Simulation summary

Cd₃STe₂ [P1, no. 1] was studied in DFT (PBEsol) (remark: doubtful: the result may have an error that comes from the set-up or the analysis), where its mean distance between the Cd site and its first-shell neighbors equals 2.724 angstrom.
Sr₂CdPBi [P2₁/m, no. 11] was studied in r2SCAN meta-GGA, where its mean distance between the Cd site and its first-shell neighbors equals 2.466 angstrom.
Within r2SCAN meta-GGA, ordered LaZn₁.₅Cd₂.₅ [C2, no. 5] is found to have a mean distance between the Cd site and its first-shell neighbors of 2.784 angstrom.